Computed values

MgCuZnO$_{3}$ in P3m1 / MACE-MPA-0 (machine-learned potential) / lowest zone-centre optic mode frequency (negative when imaginary) 68.30 cm^-1
Bi$_{2}$Te$_{2}$Se, freestanding sheet, +1.6% biaxial strain in its plane / PBEsol / effective mass of electrons 0.08 m_0